Ag2TeCl6 (space group P-31m); an optimally tuned hybrid (PBE-based, with a spin-orbit correction); theoretical excess of the least direct gap over the band gap, by the optimally tuned hybrid: 0.20 eV